compound & space group & case & method & remark & result \\
\hline
LaTlI & P-3m1 & 2D sheet, 2L & HSE06+D3 & - & calculated minimum direct band gap 1.239 eV \\
Ru₃Ga₂Al & - & (010) surface slab, ~13 Å thick ({110} of the parent cubic lattice), outermost Ga replaced by In & HISS & - & work function 4.53 eV \\
CaAg₂GaS₄(100) slab & I-42m & thickness t = 16.9 Å & DFT-PBEsol & - & surface energy per unit area 0.42 J/m² \\
MAX-phase Nb₂GaC & - & cadmium on the gallium site, sublattice concentration 1/8 & DFT-PBEsol & - & energy of substitution 1.06 eV \\
Sn₃GeS₄Se₄ & Pm & 2D sheet, 1 layer thick & HSE06+D3 & - & calculated minimum direct band gap 1.339 eV \\
BaMg₃La₂(101) slab & P4/mmm & thickness t = 11.4 Å & r2SCAN+D3(BJ) & - & DOS within ~0.2 eV of EF 1.158 states/eV per atom \\
VWTaC₃ & P3m1 & tin on the vanadium site, sublattice concentration 1/4 & DFT-r2SCAN & - & DOS within ~0.4 eV of EF 0.436 states/eV per atom \\
Hf3Zn2 & P4/mmm & (101) surface, 12.7 Å film & WC & - & DOS within ~0.2 eV of EF 0.850 states/eV per atom \\
B20 CoSi & P213 & Cu substituting for Si, 1 in 16 & DFT-PBEsol & doubtful: the moment doesn't fit the electron count, so bands are partly filled on this k-mesh & net spin magnetization integrated over the cell 2.454 Bohr magnetons; largest atomic spin magnetic moment 0.216 Bohr magnetons \\
La₃ZnO & Imma & - & DFT-PBEsol & - & DOS within ~0.4 eV of EF 0.742 states/eV per atom \\
Ge₃Pb₅ & Fmm2 & - & OFR2 & doubtful: it includes the strain energy of another functional's geometry & ΔHf 0.25 eV per atom \\
palmierite-type Sr₃V₂O₈ & - & titanium on the vanadium site, sublattice concentration 1/4 & vdW-DF & doubtful: the run may have ended in a false, metastable or unconverged electronic or spin state & net spin magnetization integrated over the cell 0.001 Bohr magnetons; largest atomic spin magnetic moment 0.000 Bohr magnetons \\
In₈GaBi₂(010) slab & Immm & thickness t = 8.0 Å & DFT-r2SCAN & - & mean nearest-neighbor separation 3.010 angstrom; vertical distance between the film's topmost and bottommost nuclei 8.449 angstrom; min. internuclear distance 2.903 angstrom \\
Ge₃Si₁₃ & C2 & neutral vacant silicon site (site 4 of 7), Ge-rich limit, 48-atom supercell & SevenNet-0 (machine-learned potential) & - & ΔEf 2.25 eV \\
VW2GeSi5 & Fmm2 & (100) surface, 4.5 Å film & PBEsol+DMFT & - & maximum PM-phase persistent d-shell moment 0.254 Bohr magnetons; max. d-shell μ_inst 1.842 Bohr magnetons; quasiparticle mass enhancement 1.082 \\
Y3PAs2 & Immm & - & DFT-r2SCAN & - & DOS within ~0.4 eV of EF 0.086 states/eV per atom \\